{"compound": "Ta2Sn2O7", "space_group": "I41md, no. 109", "method": "DFT (r2SCAN)", "computed Kane energy at the minimum direct band gap [eV]": 0.56}
{"compound": "SrBi2S4", "space_group": "R-3m", "method": "DFT (r2SCAN)", "atomic volume [A^3/atom]": 27.4}
{"compound": "PbIrRbH6", "space_group": "F-43m, no. 216", "method": "at 0 K, r²SCAN", "maximum rij^S [pm/V]": 93.41, "constant-strain EO figure of merit n³r in the most favorable direction [pm/V]": 1026.3, "highest ratio of constant-strain n³r to relative permittivity along the field [pm/V]": 18.53}
{"compound": "ordered Hg0.5Cd0.5", "space_group": "P6/mmm, no. 191", "method": "r²SCAN+rVV10", "atomic volume [A^3/atom]": 24.2}